DFT results

Ru(0001)–amorphous SiO₂–Ru(0001) junction with O added at an areal density of 1.1 nm⁻², Ru atom (bonded to 1 F at 2.42 Å and 9 Ru at 2.57 to 2.77 Å; bonded to the added F; in the electrode's outer plane) at F on O's site (2.4 Å into the amorphous SiO2 from the electrode's outer plane) in a stack by r2SCAN ΔSCF (remark: atoms' shifts narrowly missed their lab check; one small model of the interface) => core-level Ru 3d binding-energy shift (relative to the same atom without the defect) -0.34 eV
monoclinic HfO2 [P21/c], interstitial Ru, charge 0, atom: Ru with 4 O at 2.08 to 2.11 Å and 3 Hf at 2.46 to 2.84 Å, part of the defect by r2SCAN ΔSCF (remark: such values missed their lab check, which had only other elements) => core-level Ru 3d binding-energy shift (relative to Ru on Hf's site at charge -2) -0.87 eV, initial-state part of the Ru 3d shift (relative to Ru on Hf's site at charge -2) -0.25 eV, final-state (screening) part of the Ru 3d shift (relative to Ru on Hf's site at charge -2) -0.62 eV